crystal  symmetry  system  functional  result
Sc3ZrO6  P21/m  N substituting for O (site 2 of 6), 1 in 24  HSE03  average DOS within approximately ±0.4 eV of the Fermi level 0.061 states/eV per atom
Ni3InSnSe2  R-3m, No. 166  neutral Sn(Ni) center, 28-atom simulation cell  AM05  average DOS within approximately ±0.4 eV of the Fermi level 0.515 states/eV per atom
SrScSb  P4/nmm, No. 129  neutral Sc(Sb) center, 24-atom simulation cell  DFT (PBEsol)  average DOS within approximately ±0.4 eV of the Fermi level 1.233 states/eV per atom
TaIr  P4/mmm  neutral H interstitial, 32-atom cell  mBEEF  average DOS within approximately ±0.4 eV of the Fermi level 0.688 states/eV per atom
BaZnSn  P6_3/mmc, No. 194  Al(Zn) center, 1 out of 8  DFT (r2SCAN)  average DOS within approximately ±0.4 eV of the Fermi level 0.353 states/eV per atom
Fe3Co4Pt3Ni2  Pm  Au substituting for Ni (13-fold site), 1 in 6  DFT (PBEsol)  average DOS within approximately ±0.4 eV of the Fermi level 1.023 states/eV per atom; spin polarization P close to the Fermi level -41.14 %; net spin magnetic moment per cell 51.23 μB; highest spin magnetic moment among all atomic sites 2.809 μB
Mn2ZnC  P6_3/mmc, No. 194  -  DFT (r2SCAN)  average DOS within approximately ±0.4 eV of the Fermi level 0.382 states/eV per atom; spin polarization P close to the Fermi level -37.12 %; highest spin magnetic moment among all atomic sites 2.568 μB
TiTaW6  P4/mmm, No. 123  Bi(Ta) center, 1 out of 4  rVV10  average DOS within approximately ±0.4 eV of the Fermi level 0.612 states/eV per atom
C15 NbCo2  Fd-3m  Mg substituting for Co, 1 in 16  vdW-DF3-opt2  average DOS within approximately ±0.4 eV of the Fermi level 1.461 states/eV per atom
SrNiGe2  R-3m  neutral Ge-on-Ni antisite, 32-atom cell  DFT (r2SCAN)  average DOS within approximately ±0.4 eV of the Fermi level 0.302 states/eV per atom
Y6SiAs2Se3  C2/m, No. 12  -  mTASK  average DOS within approximately ±0.4 eV of the Fermi level 0.245 states/eV per atom
Pt2AgSn4  R-3m, No. 166  Ga(Sn) center (4-fold site), 1 out of 16  hybrid DFT (HSE06)  average DOS within approximately ±0.4 eV of the Fermi level 0.297 states/eV per atom
Sr3InO  Pm-3m, No. 221  neutral V(Sr) center, 40-atom simulation cell  DFT (r2SCAN)  average DOS within approximately ±0.4 eV of the Fermi level 0.669 states/eV per atom
Hf2Zr2Al3  Cmmm  -  vdW-DF3-opt1  average DOS within approximately ±0.4 eV of the Fermi level 0.583 states/eV per atom
TiTaMo2  P4/mmm, No. 123  -  DFT (PBEsol)  average DOS within approximately ±0.4 eV of the Fermi level 1.162 states/eV per atom
Ta4WMo5  P4/mmm, No. 123  -  DFT (r2SCAN)  average DOS within approximately ±0.4 eV of the Fermi level 0.595 states/eV per atom